Calculated properties

rev-vdW-DF2//r2SCAN+rVV10 run on fluorinated monoclinic HfO2(-111), with 18.3 F per nm², reaction Hf(NH3)* + 4 F* → Hf vacancy + HfF4(NH3)(g) at a top Hf atom (originally bonded to 6 F; already out on the surface, 6.3 Å from its lattice site), in a rebuilt form of the surface, 1.31 nm² cell (remark: not checked against measurements; the surface has many rebuilt forms, and lower ones may exist; the surface is metastable, as it has a lower form) finished: desorption energy of the etch product = 2.27 eV
rev-vdW-DF2 run on Ir substituting for one Ta atom at a depth of 4.6 Å in Ta(110) finished: height of Ir above the clean surface's top atoms = -4.62 Å, displacement of Ir from the lattice site = 0.04 Å, distance from Ir to the nearest Ta = 2.81 Å, Bader charge of Ir = -1.72 e, largest displacement of a host atom = 0.08 Å
RPBE ΔSCF on r2SCAN+rVV10 geometries run on distorted form of the adsorbate-free c-TaN(100) surface, surface Ta atom (bonded to 5 N, and to O of the adsorbate; 0.6 Å below the adsorbate-free surface's top heavy atom; one of 4 alike) beside intact adsorbed dicobalt hexacarbonyl tert-butylacetylene, areal coverage of 0.65 per square nanometer (remark: its lab check passed, but had no case like this; the thin slab distorts; the surface is metastable, as it has a lower form; a lower magnetic state wasn't used; partly dissociated, with a bond stretched by over 18%; the slab is probably too thin, so it may be 0.4 eV off) finished: core-level Ta 4f7/2 binding-energy shift (relative to the substrate's own line) = 0.00 eV
GGA-PBEsol run on diffusion of the interstitial N along the coincidence interface of RuAl(110) with O-terminated α-quartz SiO2(0001), matched at 10:6 surface cells, rotated by 0°, SiO2 strained by 1.1% and -1% (remark: the same calculation in r2SCAN missed its lab check; an idealized interface; not relaxed in its magnetic state; the interface was relaxed in a higher electronic state) finished: segregation energy from the same defect in bulk RuAl (negative if bound) = -1.38 eV
r2SCAN+rVV10 run on an adatom of F on free-standing monolayer MoS2 (2H) under 4% biaxial tension (remark: a shallow level, mostly set by the cell's size; such values missed their lab check) finished: transition level above valence band (+1/0) = 0.42 eV, transition level below conduction band (+1/0) = 0.46 eV, transition level relative to the vacuum level (+1/0) = -5.48 eV
rev-vdW-DF2 with HSE06 band edges run on MgAl2O4 spinel (space group Fd-3m), Au on Mg's site, with the pure elements as reservoirs (remark: not checked against measurements) finished: formation energy with Fermi level in mid gap = 8.42 eV, most stable charge with Fermi level in mid gap = -1 e
r²SCAN run on a-InGaZnO (In:Ga:Zn = 5:1:6), O atom (bonded to 2 In and 2 Zn at 1.99 to 2.21 Å), quenched, defect-free, sample ID 5 (remark: such values missed their lab check; a learned potential made the glass) finished: quadrupole coupling C_Q of ¹⁷O = -1.82 MHz, field-gradient asymmetry η = 0.51
transition-state theory on r2SCAN+rVV10 run on single Co adatom on the Al(111) surface whose outermost layer is one-quarter Ga (remark: not checked against measurements; the adatom is metastable, as it's lower once it enters or rearranges the surface; functionals disagree on its spin; the added element's arrangement is assumed) finished: rate per path of hopping in the easiest direction (25 °C) = 9.7e+09 s⁻¹, rate per path of hopping in the easiest direction (100 °C) = 3.2e+10 s⁻¹, rate per path of hopping in the easiest direction (250 °C) = 1.3e+11 s⁻¹
rev-vdW-DF2 run on cleavage of hydrogen from surface-bound AlH2I, with AlHI and H both staying adsorbed, on Ni2Al3(10-11) terminated by aluminum (remark: this method puts whole depositions too far uphill) finished: reaction energy (each species adsorbed separately) = 0.10 eV
r2SCAN on HSE06 geometries run on diamond (carbon), arsenic-magnesium pair (As_C–Mg_C), 0 charge state, S = 1/2, near-C3v symmetry finished: net spin on all the As atoms = 0.24 electrons, net spin on all the C atoms = 0.72 electrons, net spin on all the Mg atoms = 0.04 electrons
HISS run on near-interface interstitial O atom in the Al2O3-on-GaN(0001) stack, 3.8 Å into the amorphous Al2O3 from interface 1, the Ga face, (0001), of GaN against Al2O3, bonded to 2 Al + 1 Ga at charge 0, bonded to 2 Al + 1 Ga at charge -2, Fermi level at the VBM of GaN, against O2 molecules (remark: one site in one model; includes a wider rearrangement of the stack; the defect moves or rebonds away from this site; not checked against measurements) finished: formation energy (charge -2) = 3.11 eV
r2SCAN on r2SCAN+rVV10 geometries run on clean β-Ga2O3(010) slab, C atom (in C2H5; bonded to 3 H and C) of reacted GaEt3 (split into C4H10Ga (on O) and C2H5 (on Ga)), areal coverage of 0.73 per square nanometer (remark: the surface is metastable, as it has a lower form; other products may be lower) finished: Bader charge of C (ground state) = 0.00 e, Bader charge of C (with the core hole, counting its charge) = -1.08 e, adsorbate's gain of Bader electrons with the core hole (which overstates the charge transfer) = 0.23